DFT results

1. cubic Sr$_4$AgIn$_{12}$ (Im$\bar{3}$m, cubic): r²SCAN ΔH$_f$ -0.40 eV/atom
2. TiNb3C2As2 (P3m1): r²SCAN ΔH$_f$ -0.84 eV/atom
3. orthorhombic Zr$_6$RuRh$_5$ (Cmmm, orthorhombic): r²SCAN ΔH$_f$ -0.78 eV/atom
4. cubic K$_3$SbS$_4$ (I$\bar{4}$3m, cubic): r2SCAN+rVV10 ΔH$_f$ -1.07 eV/atom